La2SnTe (R-3m) / PET-OMat-S (machine-learned potential) / shear modulus (Hill average): 21.86 GPa / Young's modulus (Hill average): 56.49 GPa / elastic constant C11: 73.05 GPa / elastic constant C12: 26.01 GPa / elastic constant C13: 37.30 GPa / elastic constant C33: 59.95 GPa
GaAl₅NAs₅ (P3m1) / LDA / formation energy: -0.5 eV/atom
InAl₂PAs₂ (I4̄m2) / GFN1-xTB (tight binding) / lowest optical phonon at the zone centre (negative if imaginary): 24.91 cm⁻¹
GeSiC (P3m1), ε_[0001] = -1%, uniaxial / LDA / density of states within about 0.2 eV of the Fermi level: 0.188 states/eV per atom
YCuSn (P6₃mc) / PBEsol / lowest optical phonon at the zone centre (negative if imaginary): 103.0 cm⁻¹
Ti₄ZrN₄ (I4/m), (001)-plane biaxial strain: -4.5%, cell clamped out of plane / MACE-MPA-0 (machine-learned potential) / lowest optical phonon at the zone centre (negative if imaginary): 184.1 cm⁻¹
BaAu₂SiSe₂Te₂ (C2) / TASK / hole mass (harmonic mean over directions): 0.681 m_e
MgFeO₂ (I4₁/amd) / r2SCAN (remark: doubtful: the run may have ended in a false, metastable or unconverged electronic or spin state) / density of states within about 0.2 eV of the Fermi level: 0.338 states/eV per atom / spin polarisation near the Fermi level: -100 %